ωB97X-D3(BJ) predicts that gaseous Cu(thd)2⁻ (singlet, anion of: bis(2,2,6,6-tetramethyl-3,5-heptanedionato)copper) has a shortest center-to-ligand Cu-O distance of 2.073 Å, a longest Cu–O distance from the central atom to a ligand of 2.103 Å, a smallest angle subtended at copper by two bonded oxygen atoms of 89 deg and a largest ∠O–Cu–O of 124 deg.